First-principles data

AsCuMg (P4/nmm, #129), hydrogen interstitial defect, in the growth regime where the defect forms most readily
functional: r²SCAN with HSE06 band edges
defect formation energy ΔH_D,q (q = +1, E_F = E_V): 2.15 eV
defect formation energy ΔH_D,q (q = 0, E_F = E_V): 2.09 eV
defect formation energy ΔH_D,q (q = -1, E_F = E_V): 2.10 eV

Bi3InSe8Sn2 (C2/m, #12), bismuth on the indium site, in the growth regime where the defect forms most readily
functional: r²SCAN+rVV10 with HSE06 band edges
remark: further charges may be stable
defect formation energy ΔH_D,q (q = 0, E_F = E_V): 0.09 eV

Hf2La2O7 (P21, #4), neutral oxygen vacancy, Wyckoff 2a, (x, y, z) = (0.46, 0.73, 0.52), O-rich chemical potentials
functional: r2SCAN
formation energy before relaxation: 6.83 eV
change in total magnetization: 0.0 Bohr magnetons

(0001)-oriented MgNZr2 surface (R-3m, #166), outermost layer Mg, subsurface Zr and, on the other side, outermost layer Zr, subsurface N
functional: r2SCAN
average surface energy: 1.28 J/m^2
directionally averaged mean tensile surface stress f: 0.9 N/m

Mg2InPN4 (Pmn21), self-trapped hole
functional: r2SCAN
trapping energy E_trap: 0.11 eV
height of the level above the top of the valence band: 0.57 eV
lattice deformation energy: 0.46 eV

yavapaiite-type BaGe(PO4)2 (C2/m), As on Ge's site, in the growth that favours it most
functional: r²SCAN with HSE06 band edges
defect formation energy ΔH_D,q (q = +1, E_F = E_V): -2.52 eV
defect formation energy ΔH_D,q (q = 0, E_F = E_V): 1.18 eV
defect formation energy ΔH_D,q (q = -1, E_F = E_V): 4.47 eV

bixbyite In2O3, fluorine-silicon pair (F(i)–Si(In))
functional: PBE0
remark: Si_In–F_i(0) is lower with its parts further apart; Si_In–F_i can rearrange into a lower defect; F_i can rearrange into a lower defect
association energy (energy released on pairing) for Si(In)^{+1} + F(i)^{-1} ⇌ (Si(In)–F(i))^{0}: 0.57 eV

AlO4Ru (P21/c, #14)
functional: r2SCAN
theoretical smallest valence-to-conduction band separation at the same k-point: 0.57 eV

(100)-oriented ordered Zr2.5Ti0.5Zn2 surface (P4/mmm, #123), outermost layer TiZn4, subsurface 5 Zr
functional: r2SCAN
E_vac − E_F: 3.9 eV

Y3Si4 (Cmcm), (100) surface, ending in Y3Si4 over Y3Si4
functional: r2SCAN
E_vac − E_F: 3.2 eV

α-Ge3N4, nickel-on-germanium substitution, 6c site (0.08, 0.51, 0)
functional: r²SCAN with HSE06 band edges
remark: further charges may be stable
(+1/0) donor level above the valence band: 0.45 eV
(+1/0) donor level below the conduction band: 3.35 eV
(0/-1) acceptor level above the valence band: 1.25 eV
(0/-1) acceptor level below the conduction band: 2.55 eV
(-1/-2) double acceptor level above the valence band: 2.98 eV
(-1/-2) double acceptor level below the conduction band: 0.81 eV

Y0.208La1.792O3 (Ia-3, #206), statistically disordered mixed crystal
functional: r2SCAN
mean separation between nearest-neighbor yttrium and oxygen atoms: 2.33 Å
mean separation between nearest-neighbor lanthanum and oxygen atoms: 2.44 Å

ordered Ba0.75Sr0.25TiO3 (I4mm, #107), oxygen vacancy, 8c site (0.25, 0.25, 0.48), most favorable growth conditions for this defect
functional: r²SCAN with HSE06 band edges
remark: further charges may be stable; By its imaginary polar vibration the perfect crystal would distort at 0 K, and these numbers are for the undistorted form
defect formation energy ΔH_D,q (q = +2, E_F = E_V): -6.12 eV
defect formation energy ΔH_D,q (q = +1, E_F = E_V): -2.86 eV

(100)-oriented Al4BaO7 surface (Pmn21, #31), outermost layer Al, subsurface 2 O, from the bulk band edges
functional: HSE06
ionisation energy: 7.9 eV

β-Cs2I4O11, holmium-on-cesium substitution, Wyck. 4e, frac. coords [0.37, 0.25, 0.43]
functional: r²SCAN with HSE06 band edges
remark: further charges may be stable
zero-phonon line (ZPL) for electron capture at q = +1: 2.26 eV
relaxation energy for electron capture in charge state +1: 1.43 eV
E_em (radiative e⁻ capture, initial charge +1): 0.83 eV
full width at half maximum of the emission band at 300 K for electron capture at charge +1: 0.69 eV

rhombohedral FOY, neutral fluorine vacancy, charge state 0, unpaired electrons: 1
functional: r2SCAN
remark: not checked against measurements
defect formation energy (reference: ½ F2, isolated molecule): 6.78 eV